formula; case; method; remark; result
the reaction Ti(NH2)Cl4* → Ti(NH2)Cl3* + Cl* on N/Ti-terminated TiN(100); -; harmonic transition-state theory on rev-vdW-DF2; this method missed its lab check on barriers; "lg(k_fwd/s⁻¹) at 200 °C 5.4; lg(k_fwd/s⁻¹) at 300 °C 6.7; lg(k_fwd/s⁻¹) at 400 °C 7.6; log10 of the reverse rate coefficient in s⁻¹ per surface site at 300 °C, for unit coverages of the reacting species 0.2"
the reaction cyclo[C(C(CH)(CH3))CCHC(CH3)(O)CHCH]* + O* → cyclo[C(C(C)(CH3))CCHC(CH3)(O)CHCH]* + OH* on Ru(10-11); -; harmonic transition-state theory on optB88-vdW//rev-vdW-DF2; the same calculation in rev-vdW-DF2 missed its lab check on barriers; "log10 of the forward reaction rate per site in s⁻¹ at unit coverages and 200 °C -4.7; log10 of the forward reaction rate per site in s⁻¹ at unit coverages and 300 °C -1.5; log10 of the forward reaction rate per site in s⁻¹ at unit coverages and 400 °C 0.7; log10 of the reverse rate coefficient in s⁻¹ per surface site at 300 °C, for unit coverages of the reacting species 1.8"
IrF6* dissociation to IrF5* + F* on NH/Ir(111) with 3.9 NH species/nm²; supercell area of 1.03 nm²; harmonic transition-state theory on RPBE//rev-vdW-DF2; "the layer has a lower arrangement that the search missed; the barrier may be far too high, as the path may not begin at the reactant's lowest pose; the search may have missed a lower arrangement of the layer; may be too fast, as any rise to the separated fragments isn't counted"; "lg(k_fwd/s⁻¹) at 200 °C 4.5; lg(k_fwd/s⁻¹) at 300 °C 5.8; lg(k_fwd/s⁻¹) at 400 °C 6.8; log10 γ (reaction probability per gas-phase collision with the surface, no blocking by the layer, 300 °C) 0.0"
CH2NH* dissociation to CHNH* + H* on Si-terminated RhSi(011), a MnP-type structure indexed with b < a < c; -; harmonic transition-state theory on optB88-vdW//rev-vdW-DF2; the same calculation in rev-vdW-DF2 missed its lab check on barriers; "lg(k_fwd/s⁻¹) at 200 °C 6.4; lg(k_fwd/s⁻¹) at 300 °C 7.6; lg(k_fwd/s⁻¹) at 400 °C 8.4; log10 of the reverse rate coefficient in s⁻¹ per surface site at 300 °C, for unit coverages of the reacting species 7.1; log10 of the reaction probability per incident gas molecule at 300 °C 0.0"
reaction MoO2Br2* + H* → MoO2Br* + HBr* on Mo(110) precovered with 10.7 H per nm²; supercell area of 1.12 nm²; harmonic transition-state theory on r2SCAN+rVV10//rev-vdW-DF2; "the same calculation in rev-vdW-DF2 missed its lab check on clean surfaces' barriers; it may split as it lands; only an estimate, as no saddle converged; may be too fast, as any rise to the separated fragments isn't counted"; "log10 of the forward reaction rate per site in s⁻¹ at unit coverages and 200 °C -16.7; log10 of the forward reaction rate per site in s⁻¹ at unit coverages and 300 °C -11.0; log10 of the forward reaction rate per site in s⁻¹ at unit coverages and 400 °C -7.1"
reaction Rh(acac)3* → Rh(CH3C(O)CHC(CH2)O)(acac)2* + H* on Rh(111) precovered with 5.1 H per nm²; 1.57 nm² cell, acac: acetylacetonate; harmonic transition-state theory on RPBE//rev-vdW-DF2; "may be too fast, as any rise to the separated fragments isn't counted; the reactant is unbound in this method, so this means little"; "lg(k_fwd/s⁻¹) at 200 °C 8.1; lg(k_fwd/s⁻¹) at 300 °C 8.9; lg(k_fwd/s⁻¹) at 400 °C 9.4"
breakup of the adsorbed rhodium complex Rh(cyclo[CCHCHCHCH])(C2H4)2 into surface-bound Rh(C2H4)2 and cyclo[CCHCHCHCH] fragments on RhAl(110) terminated by aluminum and rhodium; -; harmonic transition-state theory on rev-vdW-DF2; this method missed its lab check on barriers; "lg(k_fwd/s⁻¹) at 200 °C 8.2; lg(k_fwd/s⁻¹) at 300 °C 9.0; lg(k_fwd/s⁻¹) at 400 °C 9.7; log10 of the reverse rate coefficient in s⁻¹ per surface site at 300 °C, for unit coverages of the reacting species 8.6"
Ti(C2H4)F3* → TiF3* + C2H4* step on the Al-terminated (110) facet of γ-TiAl; -; harmonic transition-state theory on rev-vdW-DF2; this method missed its lab check on barriers; "lg(k_fwd/s⁻¹) at 200 °C 4.6; lg(k_fwd/s⁻¹) at 300 °C 6.1; lg(k_fwd/s⁻¹) at 400 °C 7.1; log10 of the reverse rate coefficient in s⁻¹ per surface site at 300 °C, for unit coverages of the reacting species 11.8"
*CH3C(N)NC(CH2)CHO → *CH3C(N)NC(CH2)CO + *H over Cu(111); -; harmonic transition-state theory on rev-vdW-DF2; this method missed its lab check on barriers; "lg(k_fwd/s⁻¹) at 200 °C 4.0; lg(k_fwd/s⁻¹) at 300 °C 5.7; lg(k_fwd/s⁻¹) at 400 °C 6.8; log10 of the reverse rate coefficient in s⁻¹ per surface site at 300 °C, for unit coverages of the reacting species 8.8"
the reaction CH3CH2CH3* → CH3CH2CH2* + H* on Si-terminated Mo3Si(110); -; harmonic transition-state theory on optB88-vdW//rev-vdW-DF2; "the same calculation in rev-vdW-DF2 missed its lab check on barriers; the barrier may be too low, as DFT didn't follow the whole path"; "lg(k_fwd/s⁻¹) at 200 °C 0.3; lg(k_fwd/s⁻¹) at 300 °C 2.2; lg(k_fwd/s⁻¹) at 400 °C 3.6; log10 of the reverse rate coefficient in s⁻¹ per surface site at 300 °C, for unit coverages of the reacting species 5.4; log10 of the reaction probability per incident gas molecule at 300 °C -9.5"
dissociation of adsorbed MoOI2 into MoI2* and O* on Si-terminated t-MoSi2(112) (tetragonal); -; harmonic transition-state theory on optB88-vdW//rev-vdW-DF2; the same calculation in rev-vdW-DF2 missed its lab check on barriers; "lg(k_fwd/s⁻¹) at 200 °C 9.4; lg(k_fwd/s⁻¹) at 300 °C 10.0; lg(k_fwd/s⁻¹) at 400 °C 10.4; log10 of the reverse rate coefficient in s⁻¹ per surface site at 300 °C, for unit coverages of the reacting species 4.8"
the reaction NH3* → NH2* + H* on Ni/Si-terminated NiSi(010) (axes b < a < c); -; harmonic transition-state theory on rev-vdW-DF2; this method missed its lab check on barriers; "lg(k_fwd/s⁻¹) at 200 °C 7.9; lg(k_fwd/s⁻¹) at 300 °C 8.7; lg(k_fwd/s⁻¹) at 400 °C 9.3; log10 of the reverse rate coefficient in s⁻¹ per surface site at 300 °C, for unit coverages of the reacting species 5.5; log10 of the reaction probability per incident gas molecule at 300 °C 0.0"